First-principles data

O8SiSn6 (P63mc, #186)
functional: Meep, on r2SCAN with the gap of HSE06
248 nm extinction ratio as a wire-grid polarizer: 29.9 dB
transmittance of the wire-grid polariser at a wavelength of 248 nm: 46 %

Ca4PbTe5 (R-3m, #166)
functional: Meep, on r2SCAN+rVV10 with the gap of HSE06
248 nm extinction ratio as a wire-grid polarizer: 26.5 dB
transmittance of the wire-grid polariser at a wavelength of 248 nm: 46 %